Calculated properties

1. baddeleyite (ZrO2), carbon substitutional on oxygen (C_O), charge +2, spin 1, on the O site with 3 Zr at a mean 2.09 Å, about C1 symmetry, nucleus: Zr with 6 O at 2.03 to 2.32 Å and 1 C at 2.44 Å, 2.44 Å from the atom with the most spin: r2SCAN on HSE06 geometries (remark: this charge is never the stable one; the ground state is unsure) quadrupolar coupling constant of ⁹¹Zr -34.6 MHz, Voronoi atomic spin population ρ 0.081 electrons
2. ZrHfO4 (space group Pc, No. 7), carbon–vacancy complex (C_O–Va_O), polar orthorhombic phase, Hf and Zr in alternate (001) planes, charge +1, spin 1/2, on the O site with 2 Hf and 2 Zr at a mean 2.19 Å and the O site with 2 Hf and 2 Zr at a mean 2.19 Å, about C1 symmetry, nucleus: Zr with 6 O at 2.06 to 2.37 Å and 1 C at 2.45 Å, 2.45 Å from the atom with the most spin: PBEsol on HSE06 geometries (remark: this charge is never the stable one) quadrupolar coupling constant of ⁹¹Zr -17.2 MHz, Voronoi atomic spin population ρ 0.037 electrons